the reaction Ir(hfac)(CO)2* → Ir(CF3C(O)CC(CF3)O)(CO)2* + H* on Ir(211) precovered with 4.4 Al per nm², 1.82 nm² cell, hfac: hexafluoroacetylacetonate | harmonic transition-state theory on optB88-vdW//rev-vdW-DF2 (remark: the same calculation in rev-vdW-DF2 missed its lab check on clean surfaces' barriers; the barrier may be too high, as the path starts above the reactants' lowest state; may be too fast, as any rise to the separated fragments isn't counted) | log10 of the probability of reaction per surface impingement from the gas at 300 °C: 0.0